CaCu6Ga6 (space group Immm, no. 71) / r2SCAN meta-GGA (remark: metallic, and in good metals electrons carry most of the heat) / Pugh ratio (K/G): 1.76 / longitudinal wave velocity: 5.09 km s⁻¹ / shear wave velocity: 2.89 km s⁻¹ / average sound velocity: 3.22 km s⁻¹ / Debye temperature (ΘD): 394 K / minimum lattice thermal conductivity κ_min: 1.0 W/m-K
CaRh6GeAs3 (space group P-6m2, no. 187) / r2SCAN meta-GGA (remark: metallic, and in good metals electrons carry most of the heat) / Pugh ratio (K/G): 2.61 / longitudinal wave velocity: 5.49 km s⁻¹ / shear wave velocity: 2.77 km s⁻¹ / average sound velocity: 3.10 km s⁻¹ / Debye temperature (ΘD): 371 K / minimum lattice thermal conductivity κ_min: 0.99 W/m-K
Y2NiSi3 (space group Fmmm) / r2SCAN meta-GGA (remark: metallic, and in good metals electrons carry most of the heat) / Pugh ratio (K/G): 1.39 / longitudinal wave velocity: 6.74 km s⁻¹ / shear wave velocity: 4.09 km s⁻¹ / average sound velocity: 4.52 km s⁻¹ / Debye temperature (ΘD): 509 K / minimum lattice thermal conductivity κ_min: 1.2 W/m-K
thallium nitrite (space group P3_121, no. 152) / r2SCAN meta-GGA / Pugh ratio (K/G): 2.64 / longitudinal wave velocity: 2.51 km s⁻¹ / shear wave velocity: 1.26 km s⁻¹ / average sound velocity: 1.41 km s⁻¹ / Debye temperature (ΘD): 165 K / minimum lattice thermal conductivity κ_min: 0.43 W/m-K
SrRh3Si2 (space group P6/mmm, no. 191) / r2SCAN meta-GGA (remark: metallic, and in good metals electrons carry most of the heat) / Pugh ratio (K/G): 1.81 / longitudinal wave velocity: 6.05 km s⁻¹ / shear wave velocity: 3.41 km s⁻¹ / average sound velocity: 3.80 km s⁻¹ / Debye temperature (ΘD): 443 K / minimum lattice thermal conductivity κ_min: 1.1 W/m-K
Ba6Te5S (space group C2/m, no. 12) / r²SCAN+rVV10 / Pugh ratio (K/G): 1.73 / longitudinal wave velocity: 3.46 km s⁻¹ / shear wave velocity: 1.98 km s⁻¹ / average sound velocity: 2.20 km s⁻¹ / Debye temperature (ΘD): 189 K / minimum lattice thermal conductivity κ_min: 0.35 W/m-K
CaNi2Zn5 (space group Immm, no. 71) / r2SCAN meta-GGA (remark: metallic, and in good metals electrons carry most of the heat) / Pugh ratio (K/G): 2.46 / longitudinal wave velocity: 4.11 km s⁻¹ / shear wave velocity: 2.11 km s⁻¹ / average sound velocity: 2.36 km s⁻¹ / Debye temperature (ΘD): 279 K / minimum lattice thermal conductivity κ_min: 0.73 W/m-K
LaNi2GaGe (space group P4/nmm) / r2SCAN meta-GGA (remark: metallic, and in good metals electrons carry most of the heat) / Pugh ratio (K/G): 3.27 / longitudinal wave velocity: 4.61 km s⁻¹ / shear wave velocity: 2.15 km s⁻¹ / average sound velocity: 2.42 km s⁻¹ / Debye temperature (ΘD): 279 K / minimum lattice thermal conductivity κ_min: 0.74 W/m-K